[r²SCAN+rVV10] Cs2AcSe2 (space group R-3m): calculated density = 4.44 g cm⁻³, signed distance to the hull of all other phases (positive above) = 22 meV per atom, E_coh per atom = 3.82 eV/atom, electronic density of states at the Fermi level N(EF) = 0.50 per eV per atom
[DFT (r2SCAN)] LiMgVO4 (space group Cmcm): calculated density = 3.24 g cm⁻³, E_coh per atom = 5.50 eV/atom
[r²SCAN+rVV10] KZnAs (space group I41md): calculated density = 4.07 g cm⁻³, E_coh per atom = 2.33 eV/atom, electronic density of states at the Fermi level N(EF) = 0.023 per eV per atom
[DFT (r2SCAN)] ErIr2Si2 (space group I4/mmm): calculated density = 12.49 g cm⁻³, electronic density of states at the Fermi level N(EF) = 0.34 per eV per atom
[DFT-PBE] Ba3CaSe4 (space group P-3m1): calculated density = 4.62 g cm⁻³, signed distance to the hull of all other phases (positive above) = 83 meV per atom, E_coh per atom = 4.24 eV/atom
[DFT-PBE] BiIrS (space group P2_13): calculated density = 11.97 g cm⁻³, signed distance to the hull of all other phases (positive above) = -26 meV per atom, E_coh per atom = 4.55 eV/atom; vs experiment: density = 12.41 g/cm³ (pyrite type, 298 K, ordered, X-ray density)
[r²SCAN+rVV10] Li3Sc3Te2O12 (space group R3): calculated density = 4.42 g cm⁻³, signed distance to the hull of all other phases (positive above) = 28 meV per atom, E_coh per atom = 5.34 eV/atom
[r²SCAN+rVV10] Mn3Rh4Bi (space group I4/mmm): calculated density = 10.88 g cm⁻³, signed distance to the hull of all other phases (positive above) = -7 meV per atom, E_coh per atom = 4.90 eV/atom, electronic density of states at the Fermi level N(EF) = 0.25 per eV per atom